Crystal	Symmetry	Case	Theory	Remark	Result
Cd2MgS2Se	Cm	neutral sulfur vacancy (site 4 of 4), supercell size: 36 atoms	r2SCAN+D3(BJ)	-	calculated largest eigenvalue gap in the neighborhood of the Fermi level 1.999 eV; calculated highest occupied to lowest unoccupied eigenvalue gap 1.999 eV
Pd9Al2Bi	P4/mmm	Sn substituting for Bi, 1 in 4	r2SCAN meta-GGA	doubtful: the result may have an error that comes from the set-up or the analysis	mean dopant–neighbour distance over the 12 closest atoms 2.824 Å
Ga6VTi5	Immm	-	r2SCAN+D3(BJ)-ATM	-	density of electronic states g(E) within roughly 0.4 eV on either side of the Fermi level 0.596 states/eV per atom
Au6NiPd	I4/mmm	-	HISS	-	density of electronic states g(E) within roughly 0.2 eV on either side of the Fermi level 0.264 states/eV per atom
WTlOBr4	C2/m	neutral Br vacancy (site 1 of 2), 28-atom cell	r2SCAN meta-GGA	-	density of electronic states g(E) within roughly 0.4 eV on either side of the Fermi level 0.578 states/eV per atom
Pt3B	P6_322	aluminum at the boron position, substituted fraction x = 1/6	DFT (PBEsol)	-	density of electronic states g(E) within roughly 0.4 eV on either side of the Fermi level 0.507 states/eV per atom
ZnMg4Ca2	-	thin film exposing the (0001) face, thickness ≈ 15 Å, indices referred to the ordered cell, Ag substituted for the outermost Mg	r2SCAN meta-GGA	-	work function φ 3.98 eV
B4 zinc(II) oxide	-	calcium at the zinc position, substituted fraction x = 1/18	r2SCAN meta-GGA	-	optical reflectance for 589 nm light 12.00 %; refractive index at 589 nm 1.994; k (589 nm) 0.316; refractive index at 193 nm 2.076; k (193 nm) 0.437
Pd5V2	C2/c	(001)-oriented surface, 3.5 Å thick	DFT (PBEsol)	-	density of electronic states g(E) within roughly 0.2 eV on either side of the Fermi level 1.193 states/eV per atom; spin polarization ratio near the Fermi energy 35.18 %; largest local magnetic moment (spin contribution) 1.646 Bohr magnetons
MgAg2GeO4	I-4	-	r2SCAN meta-GGA	-	electron effective mass 0.30 m_0
CaC2-type barium dioxide	-	zirconium at the barium position, substituted fraction x = 1/16	r2SCAN meta-GGA	-	a-axis lattice constant 3.809 Å; lattice parameter c 6.834 Å; relative variation of the volume per atom -0.373 %
skippenite (Bi2Se2Te)	-	germanium at the selenium position, substituted fraction x = 1/14	HSE06+D3(BJ)	-	substitutional energy 2.09 eV